First-principles data

We ran optB88-vdW//r2SCAN+rVV10 on RuO4 adsorbed on a full inhibitor layer of butanethiol (bound by BuSH → C4H9S* + ½ H2; 6.1 per nm²) on bare Cu(111) surface (1.48 nm² supercell) (remark: not checked against measurements; the adsorbed precursor is ionized, so this holds only at about one per cell) and found that its energy of molecular adsorption, with negative values meaning bound is -0.94 eV.
We ran optB88-vdW//r2SCAN+rVV10 on RuO4 adsorbed on Ru(0001), with a quarter layer of O in hcp hollows (2×2) (1.01 nm² cell) (remark: not checked against measurements; a lower, reacted state exists) and found that its energy of molecular adsorption, with negative values meaning bound is -3.16 eV.
We ran r2SCAN+rVV10 on a Cl atom (in Cl2Si; bonded to Si; one of 2 alike) of the adsorbed product of the step O-Si(nPr)Cl2* + H → O-SiCl2* + C3H8 (earlier: Si(nPr)Cl3 binds at O-H and loses Cl as HCl) on OH-terminated α-cristobalite SiO$_2$(101) bearing 4.9 single Si–OH groups per square nanometer (adsorbed at an areal density of 0.61/nm²) (remark: the product may have lower forms) and found that its bond distance R(Cl–Si) is 2.05 angstrom and its vertical position with respect to the top non-H surface atom prior to adsorption is 1.6 angstrom.
We ran rev-vdW-DF2 on the bond-breaking step that turns adsorbed CH$_3$F into adsorbed CH$_3$ plus fluorine adatom on Al/Ir-terminated IrAl(110) and found that its carbon-fluorine distance in the activated complex (bond being broken) is 2.12 angstrom, its imaginary frequency of the transition state (magnitude, rigid slab) is 369 cm-1, its net Bader charge on the adsorbate in the activated complex is -0.54 e and its ZPE correction to E$_a$,fwd is -0.13 eV.
We ran LAK with a full core hole on r2SCAN geometries on the mean spectrum of 8 random O atoms in amorphous In-Ga-Zn-O (In:Ga:Zn = 3:1:1) (pristine structure from quench run 2, 1 eV line broadening, absolute energy scale set by the measured peak of ZnO) (remark: such values missed their lab check; a learned potential made the glass) and found that its rising-edge energy at 0.25 Mb in the O K-edge absorption spectrum is 531.41 eV, its O K-edge XAS centroid (528–548 eV) is 538.30 eV, its O K-edge NEXAFS peak position (1st of 2) is 533.6 eV and its absorption peak position E$_{peak}$ at the O K edge (peak 2 of 2) is 537.3 eV.
When an In atom (with a share of the trapped electrons; neighbours O at 2.11, 2.20, 2.23, 2.37 and 2.41 Å; nearest metal Ga at 2.87 Å; 1.83 Å from the defect) at an O vacancy (charge 0; the missing O was bonded to 1 In, 1 Ga and 1 Zn; nearest metals Ga at 1.4 Å, In at 1.8 Å, Zn at 2.0 Å, In at 3.6 Å and In at 3.8 Å) in amorphous In-Ga-Zn-O (In:Ga:Zn = 2:1:1) is calculated with r2SCAN (remark: not checked against measurements; a learned potential made the glass; with the core hole its sign may differ), the initial-state In 1s core-level shift (CLS) from the mean In binding energy in the defect-free film is 0.06 eV and the initial-state In 1s core-level shift (CLS) from the same atom's binding energy in the pristine structure is 0.57 eV.
We ran ωB97X-D3(BJ) on gaseous AsI2⁺ (singlet, cation of: arsenic diiodide) and found that its harmonic frequency ω_1 (of 3 modes, lowest first) is 94 cm-1, its harmonic frequency ω_2 (of 3 modes, lowest first) is 301 cm-1 and its harmonic frequency ω_3 (of 3 modes, lowest first) is 317 cm-1.
We ran RPBE on interstitial O at the (114)[1-10] symmetric tilt grain boundary in C11b MoSi$_2$ (solute coverage of one atom per 0.81 nm²) (remark: not checked against measurements; the fracture surfaces are metastable) and found that its change in Griffith work of interfacial separation per solute atom (Rice-Wang, negative if embrittling), solute at the energetically preferred site on either fracture surface is -1.80 eV.
We ran HSE06 on a defect pair of a N vacancy defect and an In-for-Ga substitution in gallium nitride (N↑ − N↓ equivalent to 0 μB at q = +3 and 1 μB at q = +2) and found that its generalised configuration coordinate offset ΔQ between the +3 and +2 charge states is 4.58 amu^½ Å and its maximum atomic displacement between charge states +3 and +2 is 0.34 angstrom.
We ran r2SCAN on an O atom (bonded to 2 In and 1 Ga; 2.35 Å from the defect) at an O vacancy holding one H (charge +1; as H on metal; the missing O was bonded to 3 In and 1 Ga; nearest metals Ga at 1.7 Å, In at 2.2 Å, In at 2.5 Å, Ga at 3.3 Å and In at 3.4 Å) in amorphous In-Ga oxide (In:Ga = 3:1) (remark: not checked against measurements; a learned potential made the glass; without the cell's charged background, about 0.2 eV higher per unit of positive charge; with the core hole its sign may differ) and found that its initial-state O 1s core-level shift (CLS) from the mean O binding energy in the defect-free film is 0.39 eV and its initial-state O 1s core-level shift (CLS) from the same atom's binding energy in the pristine structure is 0.40 eV.
We ran transition-state theory on r2SCAN+rVV10 on the etch step HF(g) → F (on 1 Mo) + H (on 2 Mo) (HF splitting its H-F bond, starting over Mo and S) on monolayer MoS2, with one top S in 16 missing (1.40 nm² surface cell) (remark: not checked against measurements) and found that its log10(r/s⁻¹) for barrier crossing per vacant site from the gas at 1 Torr and 25 °C is -0.2, its log10(r/s⁻¹) for barrier crossing per vacant site from the gas at 1 Torr and 250 °C is 1.0, its log10(r/s⁻¹) for barrier crossing per vacant site from the gas at 1 Torr and 600 °C is 1.8, its common logarithm of the rate coefficient in s⁻¹ for crossing the barrier from the adsorbed state at 25 °C is 4.8 and its common logarithm of the rate coefficient in s⁻¹ for crossing the barrier from the adsorbed state at 250 °C is 7.4.
We ran r2SCAN on HSE06 geometries on N on O's site next to N on O's site in bixbyite In2O3 (space group Ia-3) (charge +1, spin 1/2, about C2 symmetry, nucleus: In with 5 O at 2.11 to 2.24 Å and 1 N at 2.30 Å, 2.3 Å from the atom with the most spin, mean of 2 alike) (remark: rough, as it's sensitive to the k-mesh; the isotropic part lacks core polarization) and found that its ¹¹⁵In isotropic hyperfine constant is -52.3 MHz and its axial hyperfine parameter b for indium-115 (with A∥ = a + 2b) is 4.23 MHz.
We ran PBEsol ΔSCF on r2SCAN geometries on a defect pair of a native Ga interstitial and a C-for-O substitution in beta-gallium oxide (charge +3, on the Ga site with 4 O at 1.84 to 1.87 Å and the O site with 3 Ga at 1.84 to 1.94 Å, atom: O with 1 C at 1.56 Å and 3 Ga at 1.98 to 2.17 Å, 1.6 Å from the defect) (remark: such values missed their lab check) and found that its O 1s core-level shift relative to the same site in the perfect crystal is 2.65 eV and its O 1s XPS chemical shift vs. the mean of all oxygen sites in the defect-free crystal is 2.76 eV.
We ran CCSD(T)//PBE0-D3(BJ) on the gas-phase reaction SiH3 → SiH2 + H and found that its bond dissociation energy at 298 K (as an enthalpy) is 288.2 kJ mol⁻¹.
When a Ge-for-Al substitution in zinc-blende aluminum phosphide (q = +1, without phonon-carrier scattering) is calculated with PBEsol (partly with r2SCAN force constants) + T-matrix and Boltzmann transport (remark: the same calculation in r2SCAN missed its lab check on dopants that give free carriers; the defect's scattering is probably a little low), the lattice heat conductivity for 1 × 10¹⁷ defects per cubic centimetre at 300 K is 82.6 W m-1 K-1, the lattice component of the thermal conductivity at 300 K with 1 × 10¹⁸ defects per cm³ is 82.0 W m-1 K-1, the lattice thermal conductivity at 300 K for a defect concentration of 1 × 10¹⁹ cm⁻³ is 77.1 W m-1 K-1, the phonon thermal conductivity at 300 K and a defect density of 1 × 10²⁰ cm⁻³ is 54.3 W m-1 K-1 and the κ$_{ph}$ (T = 300 K, n$_{def}$ = 1 × 10²¹ cm⁻³) is 23.3 W m-1 K-1.
We ran PBEsol on the band of the antisymmetric Al-F stretch of F bonded to two Al (mixed with the motion of the slab's own bonds; one mode per cell) on amorphous Al$_2$O$_3$ with 7.2 F atoms/nm² (cell area 1.1 nm²) (remark: such values missed their lab check in r2SCAN+rVV10; one small patch, and a learned potential made the glass; less sure, as it couples to atoms that were held) and found that its harmonic frequency is 561 cm-1.
We ran r2SCAN+rVV10 on a tetragonal PbZr$_{0.5}$Ti$_{0.5}$O$_3$(001) film (space group P4mm) between two short-circuited SrO-terminated SrIrO$_3$(001) electrodes (17 cation planes thick, ending in (Zr,Ti)O2, ordered alloy, cubic perovskite SrIrO3 strained to fit the film, abrupt single-domain model, planes counted from the interface that the polarization points away from) (remark: not checked against measurements) and found that its out-of-plane polar cation–anion displacement in cation layer 1 is 0.31 angstrom, its out-of-plane polar cation–anion displacement in cation layer 2 is 0.35 angstrom, its out-of-plane polar cation–anion displacement in cation layer 3 is 0.28 angstrom, its out-of-plane polar cation–anion displacement in cation layer 4 is 0.36 angstrom, its out-of-plane polar cation–anion displacement in cation layer 5 is 0.28 angstrom and its out-of-plane polar cation–anion displacement in cation layer 6 is 0.36 angstrom.
We ran r2SCAN on a Ga atom (bonded to 4 O; 1.81 Å from the defect) at an O vacancy (charge +2; the missing O was bonded to 1 Ga and 3 Zn; nearest metals Ga at 1.8 Å, Zn at 2.0 Å, Zn at 2.2 Å, Zn at 2.7 Å and In at 3.6 Å) in amorphous In-Ga-Zn-O (In:Ga:Zn = 2:1:2) (remark: not checked against measurements; a learned potential made the glass; without the cell's charged background, about 0.2 eV higher per unit of positive charge; with the core hole its sign may differ) and found that its initial-state Ga 1s core-level shift (CLS) from the mean Ga binding energy in the defect-free film is 0.00 eV and its initial-state Ga 1s core-level shift (CLS) from the same atom's binding energy in the pristine structure is 0.30 eV.
We ran r2SCAN on tetragonal (P42/nmc) ZrO$_2$:Sc with Sc at a cation-site fraction of 6.25% and compensating V_O at an O-site fraction of 1.56% (Zr$_{30}$Sc$_2$O$_{63}$ SQS supercell, one configuration, matched to the polar phase's (001) plane at -2% biaxial strain, own lowest-energy orientation) (remark: the same calculation in r2SCAN+rVV10 missed its lab check) and found that its mean static k value at fixed strain is 39.8, its out-of-plane static dielectric constant (constant strain, c axis in plane) is 53.7, its lowest eigenvalue of the clamped static dielectric tensor is 19.3, its second-largest principal static permittivity at constant strain is 45.7 and its highest principal component of the static clamped-strain permittivity is 54.5.
We ran r2SCAN on S substituting for W at the unstable stacking fault for 1/2[11-1] slip on (112) in tungsten (space group Im-3m) (remark: not checked against measurements; a lower structure may be missing) and found that its E$_{seg}$ at the site nearest the fault plane, negative for binding is -2.014 eV.
When an In atom (bonded to 6 O at 2.04 to 2.59 Å) in amorphous InGaZnO$_4$ with a low mass density of 5.53 g cm⁻³ (defect-free quenched configuration #4) is calculated with r2SCAN (remark: such values missed their lab check, which had only other elements; a learned potential made the glass), the ¹¹⁵In NQCC (C_Q) is -395 MHz and the asymmetry parameter of the nuclear quadrupole interaction is 0.25.
We ran harmonic transition-state theory on RPBE//rev-vdW-DF2 on cleavage of hydrogen from surface-bound SiHF, with SiF and H both staying adsorbed, on NbSi$_2$(10-12) terminated by silicon and found that its log10(k$_{rev}$/s⁻¹) at 300 °C, per site at unit coverages is 8.9.
We ran B2GP-PLYP-D3(BJ)//ωB97X-D3(BJ) on the gas-phase DEA channel AlCl(NH$_2$) + e⁻ → AlCl + NH$_2$⁻ (remark: not checked against measurements) and found that its thermodynamic threshold (T = 0 K) is 1.85 eV.
When AP-stacked bilayer PtS$_2$ along the sliding path from AbC AcB to AbC BaC (sites labeled bottom to top, uppercase for anions and lowercase for cations) is calculated with r2SCAN+rVV10 (remark: this method missed its lab check), the Frenkel–Kontorova width of a shear-type domain wall is 3.29 nm.